| Crystal | System | Functional | Remark | Result |
|---|---|---|---|---|
| amorphous Ga-Zn-O with Ga:Zn = 1:5 | O atom (bonded to 4 Zn at 1.87 to 2.02 Å) (the lower in coupling of 2 such), defect-free, quenched sample 6 | HSE06 on r²SCAN geometries | such values missed their lab check; a learned potential made the glass; the sign means little, as η is near 1 | ¹⁷O NMR quadrupolar coupling parameter C_Q -2.39 MHz |
| a-In₂O₃ | O atom (of a hydroxyl; neighbours In at 2.15 Å (which has 5 O), In at 2.17 Å (5 O); H at 0.974 Å; 0.97 Å from the defect) at interstitial H (charge -1; as a hydroxyl; nearest metals In at 2.6 Å, In at 2.7 Å, In at 2.9 Å, In at 3.2 Å and In at 3.2 Å) | LAK on r²SCAN geometries | such values missed their lab check; a learned potential made the glass; metals trap two of the electrons, and in HSE06 such forms are almost never as stable as charge +1; includes a lasting rearrangement of the glass; the sign means little, as η is near 1 | ¹⁷O NMR quadrupolar coupling parameter C_Q 6.16 MHz; electric field gradient asymmetry parameter 0.93 |
| amorphous In-Ga-Zn oxide (In:Ga:Zn = 2:3:1) | O atom (bonded to 1 In and 2 Ga; 2.34 Å from the defect) at an O vacancy with one H 2.9 Å away (charge -1; as H on metal; the missing O was bonded to 1 In and 2 Ga; the metals nearest to the vacant site are Ga at 1.4 Å, Ga at 1.6 Å, In at 2.2 Å, Ga at 2.8 Å and Ga at 3.5 Å) | DFT-r2SCAN | such values missed their lab check; a learned potential made the glass; metals trap two of the electrons, and in HSE06 such forms are almost never as stable as charge +1 | ¹⁷O NMR quadrupolar coupling parameter C_Q 6.07 MHz; electric field gradient asymmetry parameter 0.32 |
| zircon-type ZrSiO₄ | V_O–V_O pair, charge -3, spin 1/2, about C1 symmetry, nucleus: Zr with 6 O at 2.13 to 2.72 Å and 1 Zr at 3.09 Å, 3.09 Å from the atom with the most spin | DD-PBE0 on HSE06 geometries | hardly checked against measurements for such a metal; much of the isotropic part may be the PAW potential's error; the isotropic part is numerically unsure by about 3 MHz; the orbital term is left out, and may be large; the isotropic part lacks core polarization | a_iso(⁹¹Zr) -32.3 MHz |